bilayer of BiTeBr (Te-Bi-Br from the bottom) sliding from AbC AbC to AbC BcA stacking, sites labeled bottom to top, uppercase for anions and lowercase for cations / optB86b-vdW (remark: not checked against measurements) / lattice constant (fixed at the monolayer value): 4.265 angstrom / change in the vacuum-to-vacuum electric potential difference, top minus bottom: 18.5 mV / switchable 2D polarization (half the absolute change in out-of-plane dipole moment per unit area): 0.082 pC/m